Sb2OSe2 (space group C2/m) | r2SCAN+D4 | formation energy from the elements -0.66 eV atom⁻¹